Calculated properties

Calculations on a NbIr<sub>3</sub>(111)/Cr<sub>2</sub>AlC(0001) junction with r²SCAN+rVV10 yield a work of separation of 6.31 J/m², a shortest distance across of 2.61 Å and a contact potential of 0.54 eV.